## orthorhombic Au₂InSb in Amm2
DFT-r2SCAN results
mean Bader basin volume (Au): 23.0 Å³
mean Bader basin volume (In): 19.0 Å³
mean Bader basin volume (Sb): 22.6 Å³

## orthorhombic RaSeCl in Immm
r2SCAN+rVV10 results
distance to the next valence band: 0.02 eV

## hexagonal Zr₃Co₂NiAl₃ in P6̄2m
DFT-r2SCAN results
plasma frequency: 2.74 eV
rms Fermi velocity: 3.01 ×10⁵ m/s
resistivity times mean free path: 21.0 ×10⁻¹⁶ Ω m²
lowest plasma frequency: 1.92 eV
highest plasma frequency: 3.89 eV
resistivity times mean free path along best axis: 11.2 ×10⁻¹⁶ Ω m²

## tetragonal SrMgIn₂Al in I4̄m2
DFT-r2SCAN results
electrons per atom (filled shells, In 5s): 1.2
band centre from the Fermi level (filled shells, In 5s): -6.13 eV
electrons per atom (filled shells, In 5p): 2.9
band centre from the Fermi level (filled shells, In 5p): -2.35 eV
electrons per atom (filled shells, Al 3p): 2.4
band centre from the Fermi level (filled shells, Al 3p): -3.01 eV

## tetragonal Zr(IO₃)₄ in P4/n
r2SCAN+rVV10 shifted to the HSE06 gap results
refractive index at 589 nm (across c): 2.05
refractive index at 589 nm (along c): 2.19

## tetragonal PtAuAl₄ in P4/mmm
DFT-r2SCAN results
reflectance (450 nm): 20 %
reflectance (550 nm): 83 %
reflectance (633 nm): 88 %
reflectance (650 nm): 89 %

## tetragonal Cu₅Au₄ in I4/mmm
DFT-r2SCAN results
resistivity times mean free path along worst axis: 10.6 ×10⁻¹⁶ Ω m²

## tetragonal Mg₂Pd₉Bi in P4/mmm
DFT-r2SCAN results
plasma frequency: 3.89 eV
rms Fermi velocity: 3.32 ×10⁵ m/s
resistivity times mean free path: 13.6 ×10⁻¹⁶ Ω m²
lowest plasma frequency: 3.82 eV
highest plasma frequency: 3.92 eV
resistivity times mean free path along best axis: 12.7 ×10⁻¹⁶ Ω m²